formula & symmetry & case & method & remark & result \\
\hline
La2Hf2O7 & C2/m & - & PBEsol & - & average volume per atom 17.7 Å³/atom \\
Sc4PdAg3 & P4/mmm & - & AM05 & doubtful: it includes the strain energy of another functional's geometry & formation energy from the elements -0.44 eV per atom \\
Ru4Nb3C6 & R-3m & - & r2SCAN & - & formation energy from the elements -0.14 eV per atom \\
V7Ru & I4/mmm & - & rSCAN & doubtful: it includes the strain energy of another functional's geometry & formation energy from the elements -0.19 eV per atom \\
Hf4MoIr3 & I4/mmm & - & PET-OMat-S (machine-learned potential) & - & shear modulus (VRH average) 72.39 GPa; E_Hill 193.6 GPa; elastic stiffness c11 301.5 GPa; elastic stiffness c12 144.6 GPa; elastic stiffness c13 141.8 GPa; elastic stiffness c33 322.5 GPa \\
C10H18 & P21/c & under 2 GPa & DD-r²SCANH & - & theoretical lowest direct band-gap energy E_dir 9.700 eV \\
Ir2P3N & P21 & - & r2SCAN & - & theoretical band gap 0.49 eV \\
CsTlIn2Cl4 & P2/m & - & HSE12 & - & theoretical lowest direct band-gap energy E_dir 3.213 eV \\
Co2Pt2PdNi & P4mm & +1.5% biaxial strain in the (001) plane & AM05 & - & magnetic moment per atom 0.96 Bohr magnetons per atom \\
Mo3VSe4Te4 & Pm & uniaxial ε_[010] = -4.5%, ε_⊥ = 0 & r²SCAN+rVV10 & - & D(E) averaged from about 0.4 eV below to about 0.4 eV above E_F 0.369 states/eV per atom; strain-induced change in total energy 21.63 meV atom⁻¹; uniaxial stress σ (positive in tension) -6.630 GPa \\
ordered ZnSe0.25S0.25Te0.5 & Aem2 & - & PBEsol & - & formation energy from the elements -0.54 eV per atom \\
Ti2FePdBi2 & I-42d & under 2.5 GPa & PBEsol & - & theoretical band gap 0.67 eV \\